First-principles data

1. 2H-MoSe2 (P63/mmc, hexagonal), point defect Bi_Se: HSE06 distance from the Bi atom to its nearest neighbour, Mo (charge 0) 2.81 Å, displacement of the Bi atom from the lattice site (charge 0) 0.39 Å, distance from the Bi atom to its nearest neighbour, Mo (charge -1) 2.79 Å, displacement of the Bi atom from the lattice site (charge -1) 0.32 Å